Calculated properties

OH-terminated α-cristobalite SiO2(101) with 4.9 single Si-OH groups per nm², band of the antisymmetric deformation of CH3 bonded to Si (6 modes per cell) at the reacting site after the step O-H* + SiMe3(NMe2) → O-SiMe3* + HNMe2, computational cell 1.6 nm² in area; r²SCAN+rVV10 (remark: such values missed their lab check in r2SCAN+rVV10; the product may have lower forms); harmonic freq. (intensity-weighted avg.): 1454 cm⁻¹; harmonic frequency of the deuterated isotopologue (D replacing H): 1049 cm⁻¹